Calculated properties

r2SCAN ΔSCF predicts that an O atom (neighbours Zn at 2.01 Å (which has 4 O), Zn at 2.04 Å (5 O), In at 2.16 Å (6 O), In at 2.17 Å (5 O)) in amorphous In-Zn-O with In:Zn = 1:2 (pristine structure from quench run 6) (remark: not checked against measurements; a learned potential made the glass) has an O 1s chemical shift in binding energy, referenced to the average of all O sites in the defect-free film of -0.21 eV. RPBE//rev-vdW-DF2 gives SiH4 adsorbed on the Cl-precovered Si-terminated C54-TiSi2(111) surface (10.3 Cl/nm²) (in-plane cell area 1.36 nm²) (remark: the same calculation in rev-vdW-DF2 missed its lab check on clean surfaces; the surface itself rearranges; the layer rearranges into a lower form than its reference; a pose with a barely broken bond is lower; an adsorbed state may be short-lived; the layer has a lower arrangement that the search missed; may include a further rebuilding of the surface) a ΔE_ads relative to the clean surface (positive = weaker adsorption) of 0.03 eV.